First-principles data

- Ga3AlN3As [Pm, #6]: rMS-RPBEl theoretical band gap 0.00 eV